We ran r2SCAN on tetragonal Sc2AsSe (space group I4_1/amd) and found that its density is 4.95 g/cm³, its energy above competing phases is 8 meV/atom and its states at Fermi level is 0.41 per eV per atom.
We ran r2SCAN+rVV10 on tetragonal TaAu3 (space group I4/mmm) and found that its magnetic moment is 0.00 μB per atom.
When a (010)-oriented monoclinic InAs2Se6 surface (space group C2/c) is calculated with r2SCAN+rVV10, the surface energy is 0.20 J/m².
When Cu2Be5SiO8 (space group P2/m) is calculated with r2SCAN+U, the shear modulus is 115 GPa and the Young's modulus is 292 GPa.
When infinite-layer CaCuO2 is calculated with r2SCAN+U, the density is 4.82 g/cm³ and the energy above competing phases is 13 meV/atom.
We ran r2SCAN on tetragonal Sc2GeSiO2 (space group P-4m2) and found that its shear modulus is 56 GPa and its Young's modulus is 143 GPa.
When rhombohedral HgSbAs (space group R3m) is calculated with r2SCAN+rVV10, the volume is 28.7 Å³ per atom.
We ran HSE06 on monoclinic ZnInAl2As3Se (space group Pm) and found that its magnetic moment is 0.00 μB per atom.
We ran r2SCAN+rVV10 on trigonal AgScP2S6 (space group P-31c) and found that its calculated Kane energy of the transition across the least direct gap is 0.02 eV.
We ran PBEsol on Ba2SbO4 (space group I4/mmm) and found that its formation energy is -2.26 eV per atom.
When monoclinic CuSeCl5 (space group C2) is calculated with r2SCAN+U+rVV10, the energy above competing phases is 100 meV/atom.
When cubic NiCo2Se4 (space group Fd-3m) is calculated with r2SCAN, the magnetic moment is 0.00 μB per atom.
When monoclinic Mg3Nb2O8 (space group C2/m) is calculated with r2SCAN, the volume is 11.8 Å³ per atom.
When monoclinic Pb2CuGaO4 (space group P2_1/c) is calculated with r2SCAN+U, the shear modulus is 22 GPa and the Young's modulus is 57 GPa.
We ran r2SCAN+rVV10 on DyHS (space group P63/mmc) and found that its density is 7.29 g/cm³ and its energy above competing phases is 13 meV/atom.
When NbNiTe5 (space group Cmcm) is calculated with r2SCAN+rVV10, the spin polarisation of the current, negative for the minority spin is 0.00 %, the root-mean-square Fermi velocity is 5.95 10⁵ m/s, the lowest plasma frequency of any direction is 1.39 eV, the resistivity times mean free path is 36.4 10⁻¹⁶ Ω m², the resistivity times mean free path, along the best axis is 21.3 10⁻¹⁶ Ω m² and the resistivity times mean free path, along the worst axis is 115.7 10⁻¹⁶ Ω m².